Calculated properties

r2SCAN on r2SCAN+rVV10 geometries run on a free-standing (100) film of 6 cation layers cut from antipolar orthorhombic (Pbca) ZrO2, indexed on a 10.1 × 5.3 × 5.1 Å cell, at -1.5% biaxial strain, bare (remark: not checked against measurements) finished: specific surface energy (mean of both faces, relative to the equally strained crystal) = 1.95 J m-2, energy with respect to strain-free monoclinic bulk (P21/c) = 592.9 meV per cation, ΔE_bulk of the parent crystal at the same strain vs. the strain-free m-phase (P21/c) = 65.5 meV per cation, absolute vacuum-level difference between the two surfaces = 0.00 eV
PBEsol on r2SCAN+rVV10 geometries run on m-HfO2 (-101) slab in vacuum (P21/c, 8 cation layers), 1 added O (peroxo) per side per 35 Å² cell (remark: not checked against measurements) finished: specific surface energy (mean of both faces, relative to the crystal and free O2 at 0 K) = 1.49 J m-2, E − E_ref (ref.: bulk monoclinic P21/c with isolated O2 at 0 K) = 402.3 meV per cation, energy of the peroxide-bearing film minus that of the bare film and the O2 consumed, per added O = -0.019 eV, absolute vacuum-level difference between the two surfaces = 0.00 eV
r2SCAN on r2SCAN+rVV10 geometries run on m-Hf0.5Zr0.5O2 (-101) slab in vacuum (P21/c, 8 cation layers), alternating Hf and Zr planes, 1 O per surface per 35 Å² cell replaced by 2 F each (remark: not checked against measurements) finished: specific surface energy (mean of both faces, relative to the crystal and free HF and H2O at 0 K) = 0.24 J m-2, energy above the monoclinic bulk (space group P21/c), with HF and H2O referenced to the free molecules at 0 K = 66.2 meV per cation, ΔE per O → 2 F exchange vs. the bare slab (HF in, H2O out, negative if favorable) = -2.811 eV, absolute vacuum-level difference between the two surfaces = 0.00 eV